Simulation summary

- oxygen-vacancy–nitrogen complex near the interface of an amorphous HfO2 film on amorphous InGa3Zn2O8, at a depth of 5.8 Å in amorphous HfO2 from interface 1: HISS (remark: one site in one model; includes a wider rearrangement of the stack; the same calculation in HSE06 missed its lab check) Fermi level above the amorphous InGa3Zn2O8 VBM at which charge states +4 and +2 have equal formation energy 2.93 eV, Fermi level above the amorphous InGa3Zn2O8 VBM at which charge states +2 and -1 have equal formation energy 3.22 eV
- an O vacancy near the interface of amorphous Al2O3 on amorphous InGa3Zn2O8, 1.2 Å into the amorphous Al2O3 from interface 1, at a site bonded to 2 Al + 1 Ga: HISS (remark: one site in one model; a nearby site is lower; a lower state of another sort isn't counted; includes a wider rearrangement of the stack; not converged with the cell's size; a lower structure may be missing; the same calculation in HSE06 missed its lab check) Fermi level above the amorphous InGa3Zn2O8 VBM at which charge states +2 and 0 have equal formation energy 3.73 eV